Computed values

Ta2PtPd (space group Cmmm), biaxially strained by +1% in the (001) plane
functional: BEEF-vdW
density of states N(E) averaged over approximately E_F ± 0.2 eV: 0.699 states/eV per atom
average Fermi velocity: 5.092 10⁵ m/s
average in-plane normal stress (+ tensile, − compressive): 4.419 GPa

YNi2GeP (space group I4mm)
functional: AM05
density of states N(E) averaged over approximately E_F ± 0.2 eV: 0.445 states/eV per atom